DFT results

crystal	symmetry	system	functional	remark	ionization energy [eV]
Tl2HgGeTe4	I-42m	(100) surface, 12.5 Å film	r2SCAN meta-GGA	-	5.36
SrAg2Te2	I4/mmm	(100) surface, 4.2 Å film	HISS	-	4.38
BeGeSb2(110) surface	No. 122	4.1 Å film	MS-B86bl	-	4.92
AgCd2AlO4(100) surface	No. 121	12.6 Å film	DFT (PBEsol)	-	6.75
Rb2HgGeSe4	-	(001)-oriented film, about 14 Å thick (on the ordered crystal's own axes), with Te for the outermost Se	N12	doubtful: the cells may differ in a second way, such as a distortion that only some of them made, so their differences needn't come from the stated change	4.13
LiSn3BiTe5	R3m	(11-20) surface, 8.8 Å film	LAK	-	4.59
ZnWO4(010) surface	No. 14	11.7 Å film	WC	-	7.23
LaAuO(101) surface	No. 129	3.5 Å film	MS-PBEl	-	3.72
Ba2SrS3(10-10) surface	No. 164	11.4 Å film	r2SCAN meta-GGA	-	3.79
alpha-B(10-11) surface	-	4.0 Å film	SOGGA	-	5.19
KScSe2	R-3m	(11-20) surface, 3.9 Å film	DFT (PBEsol)	-	5.21
Ga3AlBAs5	Cm	(010) surface, 3.9 Å film	sX-LDA	-	5.89
GdBiO4(001) surface	No. 14	7.7 Å film	HSE06 hybrid DFT	-	6.94
ZrTi2Pt3Si3(11-20) surface	No. 156	8.4 Å film	TM	-	4.08
AgCdInS3(010) surface	No. 8	8.1 Å film	DFT-LDA	-	6.01
NaAuO2	Cmcm	(100) surface, 9.0 Å film	SCAN+rVV10	-	4.87
ordered Cs0.5Rb0.5HCl2(100) surface	No. 97	14.3 Å film	HSE06 hybrid DFT	-	7.73
MgAg2GeSe4(100) surface	No. 82	11.9 Å film	HSE06 hybrid DFT	-	6.61
half-Heusler TiRhSb(110) surface	-	8.6 Å film	r2SCAN+D3(BJ)-ATM	-	4.34
ordered Sc0.5In0.5N(11-20) surface	No. 156	8.9 Å film	HISS	-	5.35
YCu3P2(11-20) surface	No. 164	7.9 Å film	HSE06 hybrid DFT	-	3.83
Ba2Cu2Cd2S5(100) surface	No. 12	13.2 Å film	optB88-vdW	-	3.86
PdSeO3	No. 12	freestanding sheet, 3 layers	r2SCAN+rVV10	-	5.03
CaSiN2(110) surface	No. 122	7.4 Å film	HSE06 hybrid DFT	-	5.09